At the HSE06 level, a neutral vacant oxygen site (next to 5 Mg and 1 V) in Mg6VZnO8 [P4/mmm, tetragonal] (supercell of 32 atoms) shows a theoretical widest gap near the Fermi level of 2.244 eV, a theoretical gap between filled and empty levels of 2.244 eV, a net spin moment of the cell of 6 μB and a largest spin moment on one atom of 2.378 μB.

At the r2SCAN level, gold incorporated on the iron sublattice in B2 CoFe (1 of 16 replaced) shows a density of states within about 0.4 eV of the Fermi level of 0.343 states/eV per atom, a spin polarisation near the Fermi level of -18.85 %, a net spin moment of the cell of 72.45 μB and a largest spin moment on one atom of 3.083 μB.

According to PBEsol+DMFT, ordered ZrFe4Si0.5Ge1.5 [Amm2, orthorhombic] has a theoretical band gap of 0.00 eV.

According to HSE03, the (311) surface of fcc Ir [Fm-3m] (6.9 Å film) has a density of states within about 0.2 eV of the Fermi level of 0.982 states/eV per atom.

At the HISS level, a (110)-oriented MgHfPtPd surface [F-43m, cubic] (11.4 Å thick layer) shows a theoretical band gap of 0.00 eV.

At the PBEsol level, the neutral oxygen interstitial in Sn3PtS5Te3 [Cm, monoclinic] (supercell of 24 atoms) shows a density of states within about 0.4 eV of the Fermi level of 0.231 states/eV per atom.

According to r2SCAN, the neutral oxygen interstitial in Li2CrCl4 [C2/c, monoclinic] (supercell of 28 atoms) (remark: not the ground state) has a net spin moment of the cell of 14 μB and a largest spin moment on one atom of 3.581 μB.

According to PBEsol, a (10-10) film of Y3RhGa3Sn2 (about 12 Å thick (on the ordered crystal's own axes)) has a density of states within about 0.2 eV of the Fermi level of 0.517 states/eV per atom.